{"formula": "dititanium nitride (Ti₂N)", "sg": "P4₂/mnm, tetragonal", "case": "bound S–vacancy pair, with the vacancy on the Ti site,, vacancy creation plus S insertion beside 5 Ti and 4 N, H₂S dissociating to supply S and give off H₂, removed Ti at the pure element's chemical potential", "xc": "RPBE on rescaled r2SCAN geometries", "remark": "not checked against measurements", "dissolution energy neglecting zero-point vibrations [eV]": 2.62, "energy of dissolution (r2SCAN ZPVE included) [eV]": 2.55}
{"formula": "gaseous Ti(NMe2)3(SMe)", "case": "name: tris(dimethylamido)(methanethiolato)titanium", "xc": "ωB97M-V without VV10//ωB97X-D3(BJ)", "remark": "not checked against measurements", "mean static electronic polarisability [Å³]": 27.3}
{"formula": "cubic diamond (carbon)", "case": "interstitial F (Fᵢ), defects of charge -1, ignoring scattering from mobile carriers", "xc": "HSE06 (partly with r2SCAN force constants) + T-matrix and Boltzmann transport", "remark": "the same calculation in r2SCAN missed its lab check on dopants that give free carriers; may not be converged in the phonon mesh; from a small supercell, whose images affect the defect strongly; rough, as an atom is too loosely held to be harmonic", "lattice thermal conductivity κL (300 K, 1e17 defects/cm³) [W/m·K]": 2610, "lattice thermal conductivity at 300 K for a defect concentration of 1 × 10¹⁸ cm⁻³ [W/m·K]": 2520, "phonon thermal conductivity at 300 K and a defect density of 1 × 10¹⁹ cm⁻³ [W/m·K]": 2040, "lattice thermal conductivity (LTC) with 1 × 10^20 defects/cm^3 at T = 300 K [W/m·K]": 1010, "kL (300 K, defect conc. 1e21 cm⁻³) [W/m·K]": 301}
{"formula": "molybdenum (Mo)", "sg": "Im3̄m, cubic", "case": "kink in a ledge lying along [1̄11] on the (211) surface plane, non-reconstructed (15 7 10) vicinal model, 8.1 Å between kinks, 11.6 Å terraces, Mo site with CN = 13 for r_cut = 3.25 Å", "xc": "GGA-PBEsol", "outward displacement from the bulk position normal to the vicinal surface [Å]": 0.05, "mean signed deviation of bond lengths from their bulk values [%]": -0.8, "mean energy of the filled d states (EF set to zero) [eV]": -2.65}
{"formula": "Al(C₂H₅)₃* on Al-terminated Al₃Ti(110) precovered by N(CH₃)₂* at 2.9 nm⁻²", "case": "supercell area of 1.4 nm²", "xc": "rev-vdW-DF2", "remark": "this method missed its lab check on clean surfaces; it may split as it lands", "binding energy to the surface (negative if bound) [eV]": -0.76}
{"formula": "Ga_As near the interface of pseudomorphic Al₀.₂₅Ga₀.₇₅As on GaAs(001)", "case": "d = 0.9 Å from interface 1 into GaAs, NN: 4 Ga", "xc": "HISS", "remark": "one site in one model; one charge is only metastable; not converged with the cell's size; the same calculation in HSE06 missed its lab check", "Et − Ev (+2/+1), GaAs [eV]": -0.20}
{"formula": "H abstraction from CH₃OH* forming CH₃O* and H* on Ir(211) functionalized with 1.6 acac per nm²", "case": "1.82 nm² cell, acac: acetylacetonate", "xc": "rev-vdW-DF2", "remark": "not checked against measurements; the layer has a lower arrangement that the search missed; the search may have missed a lower arrangement of the layer", "ΔE of reaction with adsorbates at infinite separation [eV]": -0.48}
{"formula": "TaN", "sg": "P-6m2", "case": "Y on Ta's site", "xc": "r²SCAN", "net Bader charge of yttrium [e]": 1.63, "local magnetic moment on Y [μ_B]": 0.1, "minimum Y-N distance [Å]": 2.32, "minimum Y-Ta distance [Å]": 2.90}
{"formula": "α-aluminium oxide", "sg": "R3̄c, rhombohedral", "case": "pair made of the O self-interstitial and Si on the Al site (Oᵢ–Si_Al), charge 0, spin 1/2, about C1 symmetry, nucleus: O with 4 Al at 1.86 to 1.98 Å, 4.04 Å from the atom with the most spin", "xc": "HSE", "remark": "this charge is never the stable one", "isotropic ¹⁷O hyperfine constant A_iso [MHz]": -19.3, "¹⁷O anisotropic hfi parameter (A∥ − a)/2 [MHz]": -5.18, "e²qQ/h for ¹⁷O [MHz]": 2.14, "η_EFG": 0.69, "Voronoi atomic spin population ρ [electrons]": 0.028, "integrated s spin density inside the atomic PAW sphere [electrons]": 0.002}
{"formula": "initially clean W(110) with 10.6 H atoms added per nm²", "case": "recoil ejection of H from the surface, H knocked outward at 0° to the surface normal, no atom higher, 3 H-W bonds to the substrate, 0.85 nm² supercell at 0 K", "xc": "r²SCAN", "remark": "this method missed its lab check on differences between elements' cohesive energies", "unrelaxed removal energy of neutral H (all atoms fixed) [eV]": 3.24}
{"formula": "amorphous 1:4:1 indium-gallium-zinc oxide", "case": "O atom (bonded to 2 Ga and 1 Zn; 3.56 Å from the defect) at interstitial H (charge +1; as a hydroxyl; nearest metals Zn at 2.5 Å, Ga at 2.5 Å, Ga at 2.6 Å, Zn at 2.6 Å and Ga at 2.7 Å)", "xc": "r²SCAN", "remark": "such values missed their lab check; a learned potential made the glass", "nuclear quadrupole coupling constant C_Q of ¹⁷O [MHz]": 6.36, "quadrupolar asymmetry": 0.36}
{"formula": "CH₃ on Ru(101̄5) in the presence of preadsorbed Cp (1.8 × 10¹⁴ cm⁻²)", "case": "supercell area of 1.69 nm²", "xc": "RPBE//rev-vdW-DF2", "remark": "the same calculation in rev-vdW-DF2 missed its lab check on clean surfaces; the clean surface's cell may differ in width", "ΔE_ads relative to the clean surface (positive = weaker adsorption) [eV]": 0.11}
{"formula": "reaction SiH3CH3* → CH3* + SiH3* on Si-terminated CoSi2(111) precovered with 3.4 acac per nm²", "case": "1.49 nm² cell, acac: acetylacetonate", "xc": "optB88-vdW//rev-vdW-DF2", "remark": "the same calculation in rev-vdW-DF2 missed its lab check on clean surfaces' barriers; the surface itself rearranges; the layer has a lower arrangement that the search missed; the layer rearranges into a higher form than its reference, and a lower one may exist; the barrier may be too low, as DFT didn't follow the whole path; the reactant is unbound in this method, so this means little", "energy barrier for the surface reaction from the adsorbed initial state [eV]": 1.69}
{"formula": "fluorinated monoclinic HfO2(-111), with 18.3 F per nm²", "case": "surface Hf atom (bonded to 4 F and 4 O; 2.2 Å below the adsorbate-free surface's top heavy atom) beside intact adsorbed dicobalt hexacarbonyl tert-butylacetylene, coverage 0.76 per nm²", "xc": "r2SCAN+rVV10", "remark": "the surface is metastable, as it has a lower form; a bond of the surface opens", "smallest bonded Hf–F distance [Å]": 1.89, "Hf-F bond length (max) [Å]": 2.24, "smallest bonded Hf–O distance [Å]": 2.10, "Hf-O bond length (max) [Å]": 2.39}
{"formula": "InGaZnO4 (R3m) with F on 1% of the O sites (4.9×10²⁰ cm⁻³)", "case": "crystal with Ga and Zn in separate layers, periodic array of neutral dopants, site beside 1 Ga and 3 Zn, at the undoped r2SCAN lattice, site symmetry 3m, no spin-orbit coupling", "xc": "LAK on r2SCAN geometries", "remark": "not checked against measurements; another form is close in energy, and other methods may prefer it", "host-core-aligned shift of the valence band maximum (VBM) with doping [eV]": -0.028, "fraction of spectral weight preserved at the valence band edge [%]": 92, "projection of the VBM state onto F [%]": 0.1, "CBM shift upon doping, with host-core alignment [eV]": -0.031, "unfolded spectral weight of the conduction band minimum [%]": 99, "F contribution to the conduction band minimum [%]": 0.2}
{"formula": "gallium(III) phosphide (GaP)", "case": "Cl on the P site (Cl_P), charge state 0, optimized geometry with off-center Cl", "xc": "PBEsol (partly with r2SCAN force constants) + T-matrix and Boltzmann transport", "remark": "the same calculation in r2SCAN missed its lab check; rough, as an atom is too loosely held to be harmonic", "lattice thermal conductivity κL (300 K, 1e17 defects/cm³) [W/m·K]": 94.9, "lattice thermal conductivity at 300 K for a defect concentration of 1 × 10¹⁸ cm⁻³ [W/m·K]": 82.9, "phonon thermal conductivity at 300 K and a defect density of 1 × 10¹⁹ cm⁻³ [W/m·K]": 52.7, "lattice thermal conductivity (LTC) with 1 × 10^20 defects/cm^3 at T = 300 K [W/m·K]": 22.8}
{"formula": "Sb substituted for one Ti atom 2.2 Å below the TiN(100) surface", "xc": "rev-vdW-DF2", "remark": "this method missed its lab check on pure metals; run without spin, though it may be magnetic", "ΔE_sub (Sb from SbH₃(g) − 3/2 H₂(g), Ti to Ti(s)) [eV]": 7.02, "ΔE_seg (this site minus the equivalent site at 4.2 Å depth) [eV]": 0.27}
{"formula": "CO adsorbed on a β-Si₃N₄(101̄0) surface terminated with 4.5 NH₂ nm⁻² and 4.5 NH nm⁻²", "case": "intact molecule, surface coverage 0.76 nm^-2", "xc": "r2SCAN+rVV10", "shortest nonbonded C···H distance between adsorbate C and surface H [Å]": 2.48, "largest change in carbon-oxygen bond length on adsorption [Å]": 0.001}
{"formula": "Al(N(CH3)2)(Me-amd) adsorbed on Al/Ru-terminated RuAl(110)", "case": "Me-amd: N,N'-dimethylacetamidinate", "xc": "rev-vdW-DF2", "C-C bond length of the adsorbed species [Å]": 1.49}
{"formula": "amorphous Ga-Zn oxide (Ga:Zn = 2:1)", "case": "O atom (bonded to 3 Ga; 3.21 Å from the defect) at interstitial H (charge +1; as a hydroxyl; nearest metals Zn at 2.4 Å, Ga at 2.5 Å, Ga at 2.8 Å, Ga at 2.8 Å and Ga at 2.9 Å)", "xc": "LAK on r2SCAN geometries", "remark": "such values missed their lab check; a learned potential made the glass; includes a lasting rearrangement of the glass", "nuclear quadrupole coupling constant C_Q of ¹⁷O [MHz]": 4.84}
{"formula": "bare RuO2(110)", "case": "ordered monolayer of the amine C6H7N (R-NH2 → RNH2*, R = phenyl), 3.4 molecules per nm², 2 per cell", "xc": "optB88-vdW on rev-vdW-DF2 geometries", "remark": "not checked against measurements; r2SCAN+rVV10's magnetism here may be an artefact; noisy by about 0.05 eV", "surface work function prior to functionalisation [eV]": 5.76}
{"formula": "m-zirconium oxide", "case": "pair made of La on the Zr site and C on the O site (La_Zr–C_O), charge +3, at a 3-fold site of O, C1 symmetry, local vibrational mode: the 2nd highest of 3, an asymmetric O-C-O stretch", "xc": "r²SCAN", "remark": "its lab check passed, but had no case like this; the structure may be metastable in r2SCAN", "harmonic wavenumber ν̃ [cm-1]": 1206, "harmonic frequency with ¹³C substituted for ¹²C at the defect C atom [cm-1]": 1176}
{"formula": "HfZrO4", "sg": "Pc", "case": "W on Hf's site, polar orthorhombic phase, Hf and Zr in alternate (001) planes, charge -2, spin 1, about C1 symmetry, nucleus: Zr with 7 O at 2.04 to 2.27 Å, 3.42 Å from the atom with the most spin", "xc": "PBEsol on HSE06 geometries", "remark": "not checked against measurements; this charge is never the stable one", "⁹¹Zr quadrupole coupling constant CQ [MHz]": 18.6}
{"formula": "amorphous 1:3:6 indium-gallium-zinc oxide", "case": "O atom (bonded to 1 Ga and 3 Zn; 3.71 Å from the defect) at an O vacancy (charge 0; the missing O was bonded to 1 Ga and 2 Zn; nearest metals Zn at 1.3 Å, Ga at 1.6 Å, Ga at 2.8 Å, Zn at 2.9 Å and Zn at 3.4 Å)", "xc": "HSE06 on r2SCAN geometries", "remark": "such values missed their lab check; a learned potential made the glass", "nuclear quadrupole coupling constant C_Q of ¹⁷O [MHz]": 5.94}